Compound & Space group & Method & Result \\
\hline
Ba$_{5}$P$_{9}$ & Fdd2 & r²SCAN+rVV10 & interband contribution to ε$_{2}$ at 3 eV 7.2; interband contribution to ε$_{2}$ at 5 eV 9.1 \\
Sc2ZrRh3Si3 & Amm2 & r²SCAN & elastic constant C$_{11}$ 251 GPa; elastic constant C$_{12}$ 126 GPa; elastic constant C$_{13}$ 141 GPa; elastic constant C$_{22}$ 301 GPa; elastic constant C$_{23}$ 98.1 GPa; elastic constant C$_{33}$ 283 GPa \\
TlRbFr$_{2}$Cl$_{6}$ & Fm-3m & r²SCAN+rVV10 & frequency of the uppermost Cl NQR line 11.7 MHz \\
Dy5Ge3C & P63/mcm & r²SCAN & electron occupation of the 5d subshell per dysprosium atom 2.0; electron occupation of the 4s subshell per germanium atom 1.4; barycentre of the filled part of the Ge 4s band referenced to the Fermi energy -8.03 eV; electron occupation of the 4p subshell per germanium atom 3.2; barycentre of the filled part of the Ge 4p band referenced to the Fermi energy -1.79 eV; electron occupation of the 2p subshell per carbon atom 3.2 \\
PuIn2Bi & P4/mmm & r²SCAN+rVV10 & maximum spin moment within an atomic sphere 5.35 Bohr magnetons \\
potassium hexafluoroarsenate & R-3 & r²SCAN & first-order pressure coefficient of the electronic gap 87.1 meV/GPa; computed V(dE_g/dV) -1.82 eV; computed direct band gap deformation potential ∂E$_{g}$,dir/∂ln V -1.82 eV; hydrostatic bulk modulus 20.9 GPa \\
AlNiHfLi & F-43m & r²SCAN & E$_{f}$ -0.5 eV/atom \\
Mg5NiAg & P4/mmm & r²SCAN & lightness (L*) 88; CIE 1976 a* coordinate 0.00; CIELAB yellow-blue coordinate b* -2; chroma in the CIE L*a*b* colour space 2 \\
pentafluorophenylsilver & Cmcm & HSE06 & computed energy band gap 4.0 eV \\
In$_{2}$Mg$_{2}$Ba & P4/mmm & r²SCAN & reflectance dip wavelength 480 nm; reflectance at the dip 46 % \\
NpLaRb$_{2}$S$_{4}$ & P2/m & HSE06 & computed energy band gap 1.7 eV \\
CuIrSrBa & R3m & r²SCAN+rVV10 & elastic constant C$_{11}$ 80.3 GPa; elastic constant C$_{12}$ 33.9 GPa; elastic constant C$_{13}$ 8.1 GPa; elastic constant C$_{33}$ 32.2 GPa; elastic constant C$_{44}$ 3.0 GPa; elastic constant C$_{14}$ 1.2 GPa \\